Crystal  Space group  System  Theory  Remark  Result
In3Al2PSb4  R3m  -  PBEsol  -  lowest zone-centre optic mode frequency (negative when imaginary) 26.65 cm^-1
Hg2Zn3SeS3Te  Pm  -  OFR2  doubtful: it includes the strain energy of another functional's geometry  mixing energy relative to Hg2Zn3Se4Te and Hg2Zn3S4Te in the R3m structure -1.819 meV/atom
La3Fe2B2N3  #139  (1 0 0) surface plane, thickness t = 7.3 Å  LDA  -  workfunction 2.78 eV
Hf7CrZn4N4  #8  -  MACE-MPA-0 (machine-learned potential)  -  ΔEf -0.89 eV/atom
NbPt2  -  film with its surfaces parallel to the (110) planes, ~10 Å thick, outermost Nb replaced by Ta  PBEsol  -  mean NN distance 2.670 Å; thickness excluding van der Waals radii 7.053 Å; substituent–host nearest-neighbor distance in the film 2.672 Å
rock-salt indium phosphide  -  Hf-for-In substitution, x_Hf = 12.5%  r²SCAN  -  a 5.483 Å; average nearest-neighbor distance at the 6-coordinate dopant site 2.685 Å; ΔV/V (per-atom volumes) -0.625 %
CaF2  Fm-3m  (311) surface, 6.5 Å film  PBEsol  -  electron affinity 1.81 eV
TiNiGe  #189  -  PET-OMat-S (machine-learned potential)  -  bulk modulus B0 153 GPa